{"formula": "(010) CuIn2Se3Cl surface", "sg": "Cm, monoclinic", "case": "10.2 Å film", "xc": "LDA", "electron affinity [eV]": 4.67}
{"formula": "MgGeO3", "sg": "P21/m, monoclinic", "case": "ultrathin sheet, 2 layers", "xc": "rev-vdW-DF2", "electron affinity [eV]": 4.92}
{"formula": "MgZrO3", "sg": "R-3", "case": "(11-20) surface, 5.3 Å film", "xc": "HSE06", "electron affinity [eV]": 2.20}
{"formula": "(001) scheelite-type ScVO4 surface", "case": "13.2 Å film", "xc": "TASK", "electron affinity [eV]": 4.93}
{"formula": "ScSeS", "sg": "P-1", "case": "(110) surface, 11.5 Å film", "xc": "r2SCAN", "electron affinity [eV]": 4.60}
{"formula": "SiP", "case": "Ge_Si center in a sheet, 1 in 32", "xc": "r2SCAN+rVV10", "electron affinity [eV]": 4.54}
{"formula": "TiMn2S6", "case": "neutral v_S center (next to 2 Mn and 1 Ti) in a sheet, 27-atom cell", "xc": "r2SCAN", "remark": "doubtful", "electron affinity [eV]": 5.42}
{"formula": "(010) HgZn2Te3 surface", "sg": "Imm2, orthorhombic", "case": "6.6 Å film", "xc": "r2SCAN", "electron affinity [eV]": 3.72}
{"formula": "ZrI2", "case": "neutral v_I center (site 1 of 2) in a sheet, 36-atom cell", "xc": "r2SCAN", "electron affinity [eV]": 3.66}
{"formula": "(010) PbHfO3 surface", "sg": "P21/m, monoclinic", "case": "6.9 Å film", "xc": "r2SCAN", "electron affinity [eV]": 2.24}
{"formula": "(001) CsBH4 surface", "sg": "F-43m, cubic", "case": "10.8 Å film", "xc": "r2SCAN+D3(BJ)", "electron affinity [eV]": 0.71}
{"formula": "In3GaTeSe3", "case": "ultrathin sheet", "xc": "vdW-DF-cx", "remark": "doubtful", "electron affinity [eV]": 4.63}
{"formula": "(110) Sr2P2O7 surface", "sg": "C2/m, monoclinic", "case": "5.7 Å film", "xc": "HSE12s", "electron affinity [eV]": 1.25}
{"formula": "(110) Cd3HgSe4 surface", "sg": "Pmn21, orthorhombic", "case": "11.3 Å film", "xc": "r2SCAN", "electron affinity [eV]": 4.44}
{"formula": "Na2ThF6", "sg": "P-31m", "case": "(11-20) surface, 8.4 Å film", "xc": "HSE12+SOC", "electron affinity [eV]": 1.13}
{"formula": "BeCdSe2", "sg": "Pmc21", "case": "(010) surface, 20.9 Å film", "xc": "r2SCAN+D3(BJ)", "electron affinity [eV]": 3.46}
{"formula": "(001) RuPS surface", "sg": "P21/c, monoclinic", "case": "10.8 Å film", "xc": "BLYP", "electron affinity [eV]": 4.59}
{"formula": "MgCu2Se2", "case": "(11-20) film, about 8 Å thick (on the ordered crystal's own axes)", "xc": "mBEEF", "electron affinity [eV]": 3.96}
{"formula": "In5NP2As2", "sg": "Cm", "case": "(010) surface, 8.2 Å film", "xc": "PBEsol", "electron affinity [eV]": 4.24}
{"formula": "Hf3S3Se2Te", "sg": "Cm, monoclinic", "case": "ultrathin sheet, 1 layer", "xc": "r2SCAN-L", "electron affinity [eV]": 4.79}
{"formula": "(11-20) Zn4S3Te surface", "sg": "R3m, rhombohedral", "case": "3.9 Å film", "xc": "HSE06", "electron affinity [eV]": 2.79}
{"formula": "(11-20) GaAl4AsSb4 surface", "sg": "R3m, rhombohedral", "case": "8.6 Å film", "xc": "r2SCAN", "electron affinity [eV]": 4.05}
{"formula": "(010) MnOF2 surface", "sg": "P21/c, monoclinic", "case": "9.8 Å film", "xc": "PBEsol", "electron affinity [eV]": 5.77}
{"formula": "(11-20) K3LaBr6 surface", "sg": "R-3, rhombohedral", "case": "12.4 Å film", "xc": "HSE06", "electron affinity [eV]": 2.16}